Within r²SCAN+rVV10, YIn3Sc4Te4 in I4mm, #107 (remark: doubtful: it includes the strain energy of another functional's geometry) is found to have a mixing energy relative to YScTe and InScTe in the P4/nmm structure of 68.75 meV atom⁻¹. Y3InSc4Te4 in I4mm, #107 was studied in TM (remark: doubtful: the cell and its end members may not have kept one structure), where its mixing energy relative to YScTe and InScTe in the P4/nmm structure equals 45.63 meV atom⁻¹.